ωB97X-D3(BJ) run on gaseous Ti(C5Me5)⁻, triplet, anion of: (pentamethylcyclopentadienyl)titanium (remark: a ground state's spin is unsure) finished: smallest titanium–carbon internuclear separation (central atom to ligand) = 2.386 angstrom, largest Ti–C separation between centre and ligand = 2.449 angstrom